According to r²SCAN, Ge2ON2 (Pbcn) has a net magnetic moment μ of 0.00 μ_B/atom.
At the r2SCAN+rVV10 level, GaSn2TaO6 (R3) shows an atomic volume of 15.7 Å^3/atom.